DFT results

r2SCAN predicts that moganite (SiO2) [No. 15] ([010], [001] shear strain component = +1.5%) has a hole mass (harmonic mean over directions) of 3.092 m_e, an energy relative to the unstrained cell of 0.127 meV/atom and a shear stress of 0.199 GPa. PBEsol+U+D4 predicts that Na2PuCl6 [No. 12] (remark: doubtful) has a hole mass (harmonic mean over directions) of 2.020 m_e. PBEsol gives Mg3La2LuN3O3 [No. 12] (remark: doubtful) a hole mass (harmonic mean over directions) of 0.906 m_e. rev-vdW-DF2 gives TaOBr3 [No. 39] (remark: doubtful) a hole mass (harmonic mean over directions) of 1.807 m_e. r2SCAN predicts that PbN3I [No. 11] (remark: doubtful) has a hole mass (harmonic mean over directions) of 0.689 m_e. PBEsol gives ZnGeS3 [No. 148] (remark: doubtful: it relaxed to a cell whose proportions differ from the given one's by over 8%) a hole mass (harmonic mean over directions) of 0.431 m_e. PBEsol predicts that Sr2Sc2O5 [C2/m] has a hole mass (harmonic mean over directions) of 1.377 m_e. vdW-DF3-opt1 predicts that MgCd3SSe3 [No. 156] (-4.5% biaxial strain parallel to (0001)) has a hole mass (harmonic mean over directions) of 0.249 m_e.